indium gallium oxide (amorphous, 1 In per 5 Ga), O atom (bonded to 1 In and 2 Ga at 1.84 to 2.04 Å), non-defective cell, melt-quench realization 3
functional: r2SCAN with semicore states
remark: such values missed their lab check; a learned potential made the glass
quadrupole coupling C_Q of ¹⁷O: 5.15 MHz

amorphous In-Ga oxide (In:Ga = 2:1), O atom (bonded to 4 In; 3.53 Å from the defect) at an O vacancy holding one H (charge -1; as H on metal; the missing O was bonded to 2 In and 1 Ga; nearest metals Ga at 1.9 Å, In at 2.1 Å, In at 2.3 Å, In at 3.2 Å and Ga at 3.3 Å)
functional: HSE06 on r2SCAN geometries
remark: such values missed their lab check; a learned potential made the glass; metals trap two of the electrons, and in HSE06 such forms are almost never as stable as charge +1
quadrupole coupling C_Q of ¹⁷O: 3.40 MHz

gallium zinc oxide (amorphous, 2 Ga per 1 Zn), O atom (bonded to 2 Ga and 2 Zn; 2.65 Å from the defect) at interstitial H (charge -1; as H on metal; nearest metals Ga at 1.6 Å, Zn at 1.9 Å, Ga at 3.0 Å, Ga at 3.3 Å and Ga at 3.6 Å)
functional: r2SCAN
remark: such values missed their lab check; a learned potential made the glass; usually not the lowest form at this charge; includes a lasting rearrangement of the glass; the sign means little, as η is near 1
quadrupole coupling C_Q of ¹⁷O: 1.72 MHz
field-gradient asymmetry η: 0.97

indium zinc oxide (amorphous, 2 In per 1 Zn), O atom (bonded to 3 In and 1 Zn at 2.04 to 2.30 Å), non-defective cell, melt-quench realization 4
functional: r2SCAN with semicore states
remark: such values missed their lab check; a learned potential made the glass
quadrupole coupling C_Q of ¹⁷O: 3.08 MHz